optB86b-vdW run on Cd5S2SeTe2 (R3m) (remark: doubtful: it includes the strain energy of another functional's geometry) finished: ΔE_f = -0.50 eV atom⁻¹
r2SCAN run on AsGe2Ti3Zr3 (P-62m), +1% (0001) biaxial strain finished: softest optical mode frequency at q = 0 (negative if unstable) = 136.1 cm⁻¹
rMS-RPBEl run on AuTi3 (P4/mmm) finished: ΔE_f = -0.29 eV atom⁻¹
PET-MAD-S 1.6 (machine-learned potential) run on PbGeAs2 (I-42d) (remark: doubtful: it relaxed to a cell whose proportions differ from the given one's by over 8%; without LO-TO splitting) finished: highest-frequency Γ mode without LO–TO splitting = 269 cm⁻¹
PBEsol run on Hg4Mg3Se2Te5 (R3m) finished: G_H = 12.93 GPa, Hill-averaged Young's modulus = 35.10 GPa, c11 = 63.37 GPa, c12 = 33.38 GPa, c13 = 28.12 GPa, c33 = 64.34 GPa
rev-vdW-DF2 run on Ag2MgZn3 (P6/mmm) finished: atomic volume = 17.3 A^3/atom
SevenNet-l3i5 (machine-learned potential) run on Zr4Ag4AlGa3 (Imm2) finished: atomic volume = 18.7 A^3/atom
HSE06 run on Ag2GeHgSSe3 (Cm), +1% (001) biaxial strain finished: theoretical VBM–CBM gap = 0.72 eV
PBEsol run on Ag3Pd3Sn2 (P-6m2) finished: c33 = 216.2 GPa, c44 = 34.56 GPa, Poisson's ratio from the Hill-averaged bulk and shear moduli = 0.380, polycrystalline longitudinal sound velocity = 4.132 km s⁻¹, v_t (polycrystal) = 1.818 km s⁻¹, θ_D^el = 238.8 K
MS1 run on N3TaW2 (P4/mmm) finished: atomic volume = 11.8 A^3/atom
BEEF-vdW run on MoS3SeTi (P3m1), under uniaxial strain of +1.5% in the [11-20] direction finished: electronic DOS in a window of about ±0.2 eV centered on the Fermi energy = 0.386 states/eV per atom, E(ε) − E(0) = 1.834 meV atom⁻¹, uniaxial stress σ (positive in tension) = 1.953 GPa
PBEsol run on B2Ti3 (P4/mbm) finished: ΔE_f = -0.63 eV atom⁻¹
WC run on K2O2Sr (P-3m1) (remark: doubtful: it includes the strain energy of another functional's geometry) finished: ΔE_f = -1.69 eV atom⁻¹
HSE06 run on YCu2Al3 (P6/mmm) finished: atomic volume = 16.7 A^3/atom
PET-OMat-S (machine-learned potential) run on As2AuIn3Te2 (P-4m2) finished: G_H = 19.08 GPa, Hill-averaged Young's modulus = 50.08 GPa, c11 = 71.21 GPa, c12 = 24.21 GPa, c13 = 36.96 GPa, c33 = 61.67 GPa
mTASK run on C3GeSi10 (R3m) finished: electronic DOS in a window of about ±0.4 eV centered on the Fermi energy = 0.078 states/eV per atom